Simulation summary

According to r²SCAN+rVV10, Fm-3m Co2MnGe(100) on F-43m AlP(100), fit 2 has a shortest film–substrate distance of 2.23 Å and an interface dipole Δ of 0.374 eV.
According to r²SCAN+rVV10 with HSE06 band edges, MoS2 on InSe (remark: this method failed a lab check: barrier for holes) has a band offset VBM(InSe) − VBM(MoS$_{2}$) of -0.201 eV.
At the r²SCAN+rVV10 with HSE06 band edges level, Ca(110) on a CaGa$_{2}$As$_{2}$(11-20) substrate, coincidence cell 3 (remark: this method failed a lab check: a barrier's change between two metals on one substrate) shows an n-type Schottky barrier of 0.693 eV and a p-type Schottky barrier of -0.290 eV.
At the r²SCAN+rVV10 level, ZrB$_{2}$(10-11) deposited on TaRuSb(110) (remark: this method failed a lab check: work of separation) shows a work of interfacial separation of 3.15 J m⁻².
According to r²SCAN+rVV10 with HSE06 band edges, BaMg$_{2}$Sb$_{2}$(0001) on top of Ge(100), coincidence cell 2 has a band offset VBM(BaMg$_{2}$Sb$_{2}$) − VBM(Ge) of -0.624 eV and a band offset CBM(BaMg$_{2}$Sb$_{2}$) − CBM(Ge) of -0.129 eV.
At the r²SCAN+rVV10 level, GaS(0001) deposited on cubic ZrO$_{2}$(111), coincidence cell 2 shows a work of interfacial separation of 0.279 J m⁻², a shortest film–substrate distance of 3.09 Å and an interface dipole Δ of 0.0201 eV.
According to r²SCAN+rVV10 with HSE06 band edges, YCrO$_{3}$(110) on top of BaCO$_{3}$(100) has a band offset VBM(YCrO$_{3}$) − VBM(BaCO$_{3}$) of 1.99 eV and a band offset CBM(YCrO$_{3}$) − CBM(BaCO$_{3}$) of 0.155 eV.
At the HSE06+SOC level, the Si/SiGe (68.75% Ge) heterojunction, (001) orientation, at the in-plane lattice constant of Si$_{0.5}$Ge$_{0.5}$ shows a band offset CBM(Si$_{0.3125}$Ge$_{0.6875}$) − CBM(Si) of 0.557 eV, a band offset VBM(Si) − VBM(Si$_{0.3125}$Ge$_{0.6875}$) of -0.458 eV, a calculated E$_{g}$(Si) of 0.793 eV and a calculated E$_{g}$(Si$_{0.3125}$Ge$_{0.6875}$) of 0.892 eV.
According to r²SCAN+rVV10, Ni$_{3}$B(010) deposited on Sr$_{2}$ZnN$_{2}$(001) has a shortest film–substrate distance of 1.76 Å and an interface dipole Δ of 3.18 eV.
According to r²SCAN+rVV10 with HSE06 band edges, cubic HfO$_{2}$(111) on top of cubic ZrO$_{2}$(111) has a band offset VBM(HfO$_{2}$) − VBM(ZrO$_{2}$) of 0.283 eV and a band offset CBM(HfO$_{2}$) − CBM(ZrO$_{2}$) of 0.720 eV.
According to r²SCAN+rVV10, SrSn(111) deposited on KN$_{3}$(100), coincidence cell 2 has a shortest film–substrate distance of 2.57 Å and an interface dipole Δ of 0.875 eV.
At the r²SCAN+rVV10 level, TiSi$_{2}$(010) (Cmcm) deposited on Cd$_{2}$GeAs$_{4}$(101), coincidence cell 3 (remark: this method failed a lab check: work of separation) shows a work of interfacial separation of 1.61 J m⁻².
At the r²SCAN+rVV10 level, the SrPSe$_{3}$ homobilayer shows a k$_{n}$ of 35.5 GPa/nm, a shear stiffness of 7.90 GPa/nm and an interlayer gap d$_{gap}$ (nucleus to nucleus) of 3.25 Å.
According to r²SCAN+rVV10 with HSE06 band edges, MoO$_{3}$(100) on top of SrTe(100) has a band offset VBM(MoO$_{3}$) − VBM(SrTe) of -2.37 eV and a band offset CBM(MoO$_{3}$) − CBM(SrTe) of -1.37 eV.
According to r²SCAN, BaPaO3 [Pm-3m] has a bulk modulus K of 125 GPa.
At the r²SCAN+rVV10 level, YRh$_{2}$(110) deposited on InTaO$_{4}$(110) shows a shortest film–substrate distance of 2.17 Å and an interface dipole Δ of 0.0823 eV.
At the r²SCAN level, NiGa on AlAs(001) shows a specific interface energy γ$_{i}$ of 1.05 J m⁻².
According to r²SCAN+rVV10 with HSE06 band edges, Sb$_{2}$Se$_{3}$(100) on top of HoAuSn(110) (remark: 4f levels left out) has a band offset VBM(Sb$_{2}$Se$_{3}$) − VBM(HoAuSn) of -1.10 eV and a band offset CBM(Sb$_{2}$Se$_{3}$) − CBM(HoAuSn) of 0.202 eV.
According to r²SCAN+rVV10, the 1L-SnO/PtTe interface has an unrelaxed interfacial cleavage energy of 0.288 J m⁻², an equilibrium interlayer distance d$_{eq}$ of 3.48 Å, a WF of the contact of 4.78 eV and a sheet-induced vacuum level shift of -0.245 eV.
At the r²SCAN+rVV10 with HSE06 band edges level, NbIr$_{3}$(100) on a SrHBr(001) substrate (remark: this method failed a lab check: a barrier's change between two metals on one substrate) shows an n-type Schottky barrier of 2.04 eV and a p-type Schottky barrier of 2.74 eV.
According to r²SCAN+rVV10 with HSE06 band edges, cubic C(100) on top of ScAlN$_{2}$(010) [wurtzite (10-10)] has a band offset VBM(C) − VBM(ScAlN$_{2}$) of 1.42 eV and a band offset CBM(C) − CBM(ScAlN$_{2}$) of 2.51 eV.
According to r²SCAN+rVV10, Rb$_{2}$PtC$_{2}$(10-10) deposited on Ta$_{3}$N$_{5}$(110) has a work of interfacial separation of 0.700 J m⁻², a shortest film–substrate distance of 2.81 Å and an interface dipole Δ of -2.89 eV.
At the r²SCAN level, Sr5Si3 on SiGe(110) shows a specific interface energy γ$_{i}$ of 0.428 J m⁻².
At the r²SCAN+rVV10 with HSE06 band edges level, Fm-3m RbF(100) on Fm-3m SrSe(100) shows a band offset VBM(RbF) − VBM(SrSe) of -4.88 eV and a band offset CBM(RbF) − CBM(SrSe) of -0.0762 eV.